First-principles data

[r2SCAN on r2SCAN+rVV10 geometries] free-standing (001) slab of polar orthorhombic (Pca21) Hf0.5Zr0.5O2 with 8 cation layers, c-axis polarization, alternating hafnium and zirconium planes, uptake of 2 H2O per face, negative face gaining 1 H⁺ from the positive face, both per 26 Å² cell (remark: not checked against measurements; rough, as the bare film leaves this phase): H2O adsorption energy per cell relative to the bare film (negative = favorable) = -6.290 eV
[HSE06 on r2SCAN+rVV10 geometries] substrate-free HfO2 film 8 cation layers thick, cut parallel to the (100) plane of the tetragonal P42/nmc crystal, top and bottom surfaces each with 1 additional O bonded as peroxide per 37 Å² in-plane cell, indices in the 3.6 × 3.6 × 5.2 Å basis (remark: not checked against measurements; it may have no barrier to the lower form; rough, as the bare film leaves this phase; only metastable): peroxide formation energy per added O, referenced to the clean slab and O2 (negative = exothermic) = 1.172 eV
[one-shot HSE06 on r2SCAN+rVV10 orbitals and geometries] free-standing (101) slab of polar orthorhombic (Pca21) ZrO2 with 8 cation layers, polar axis: c, adsorbed H2O: 4 per face, cell area: 37 Å² (remark: the same calculation in r2SCAN+rVV10 missed its lab check; includes the effect of the field from its faces' net charge; it may have no barrier to the lower form; only metastable): binding energy per adsorbed H2O relative to the pristine film (negative for favorable binding) = -1.162 eV